According to DFT-r2SCAN, boron-site carbon (C_B) in La2Pd6B (space group R-3m) (on 1 of 4 sublattice sites) has a substitution energy of 2.22 eV.
According to DFT-HSE06, the (100) surface of AlAsO4 (space group Cmmm) (6.0 Å film) has a calculated band gap of 0.89 eV.
According to DFT-PBEsol, V5Cr4 (space group I4/mmm) has an elastic constant C33 of 402.9 GPa, an elastic constant C44 of 31.59 GPa, a Poisson's ratio (Hill average) of 0.390, a longitudinal speed of sound in a polycrystal of 6.563 km/s, a transverse speed of sound in a polycrystal of 2.788 km/s and an elastic Debye temperature of 409.3 K.
At the r2SCAN+D3(BJ) level, a neutral native tantalum interstitial (Ta_i) in TaPtTe5 (space group P2_1/m) (28-atom cell, chemical potentials of the pure elements) shows a defect formation energy of 2.14 eV.